Calculated properties

Formula; Symmetry; System; Method; Remark; Result; observed
InS; C2/m; +1% biaxial strain parallel to (001); WC; -; hole effective mass (harmonic mean over directions) 0.286 m0; -
cubic PbTiO3; -; relaxed from Pmmm; r2SCAN0; -; calculated E_g 3.76 eV; -
orthorhombic ZnSiN2; Pna21; +1.5% [100] uniaxial strain, lateral dimensions fixed; optB88-vdW; -; electron effective mass m* 0.32 m0; -
MgO; P4/mmm; -; vdW-DF2; -; largest normal-mode wavenumber at the simulation cell's Brillouin-zone center 620.5 cm^-1; -
ordered GaSe0.5S0.5; P3m1; -; r2SCAN+D4; -; calculated E_g 1.57 eV; -
AgIn2; R3m; at 0.5 GPa; PBE; -; "cell length a 3.409 Å; unit cell dimension c 21.03 Å; ρ_calc 7.943 g/cm³; average nearest-neighbour interatomic distance 2.963 Å; shortest center-to-vertex distance in the In coordination polyhedron 2.961 Å; longest In bond length in the first coordination shell 3.409 Å"; -
Mo4S3Te5; Pm; +3% biaxial strain in the (001) plane, other dimensions held; PBE+D3(BJ); -; average in-plane normal stress (+ tensile, − compressive) 5.153 GPa; -
CdI2-type HfSe2; -; -0.5% axial strain in the [11-20] direction; PBEsol0; -; calculated E_g 1.58 eV; unstrained HfSe2 (P-3m1): band gap 1.1 eV
Ta2S5; Pmmn; -; MACE-MPA-0 (machine-learned potential); doubtful: it relaxed to a cell whose proportions differ from the given one's by over 8%; wavenumber of the lowest-lying optical phonon at the Brillouin zone centre (negative if imaginary) 12.20 cm^-1; -
K4NiV2O6; C2/m; -; PBE+U; -; atomic volume 18.8 Å3/atom; -
AlBNP; P3m1; at the lattice parameters of AlBNAs; rVV10; -; "average nearest-neighbour interatomic distance 1.923 Å; ⟨d_NN⟩ (P site, 3-fold coordination) 2.142 Å"; -
ordered TiSe1.5S0.5; -; 2D sheet, biaxial in-plane strain ε = +1.5%; PBE+rVV10L; -; valence band maximum below the vacuum level 6.26 eV; -
Sb4SeTe5; Cm; at 2 GPa; PBE+D3(BJ); -; atomic volume 28.5 Å3/atom; -
ordered Si1.5Ge1.5N4; Pm; ε_biax = +2.4% in the (001) plane, all other strains zero; PBE; -; "average nearest-neighbour interatomic distance 1.795 Å; shortest center-to-vertex distance in the Si coordination polyhedron 1.750 Å; longest Si bond length in the first coordination shell 1.818 Å"; -
Al2BN3; P3m1; at 2 GPa; PBEsol; -; calculated E_g^dir 4.492 eV; -
BaCrSb2; I4/mmm; -2.25% axial strain in the [001] direction; SevenNet-0 (machine-learned potential); -; atomic volume 29.7 Å3/atom; -